[G0W0 from r²SCAN] RbF3 (space group P212121), start: r²SCAN: G0W0-corrected r2SCAN minimum direct band gap = 7.08 eV, G₀W₀/r²SCAN gap difference E_g(direct) − E_g(fundamental) = 0.05 eV
[G0W0 from r²SCAN] dolomite-type BaTi(BO3)2 (space group R-3, no. 148), start: r²SCAN: G0W0-corrected r2SCAN minimum direct band gap = 5.06 eV, G₀W₀/r²SCAN gap difference E_g(direct) − E_g(fundamental) = 0.00 eV
[G0W0 from r²SCAN] BaZnAsF (space group P4/nmm, no. 129), start: r²SCAN: G0W0-corrected r2SCAN minimum direct band gap = 1.31 eV, G₀W₀/r²SCAN gap difference E_g(direct) − E_g(fundamental) = 0.00 eV
[G0W0 from r²SCAN] SrZnOTe (space group P63mc, no. 186), start: r²SCAN: G0W0-corrected r2SCAN minimum direct band gap = 3.39 eV, G₀W₀/r²SCAN gap difference E_g(direct) − E_g(fundamental) = 0.00 eV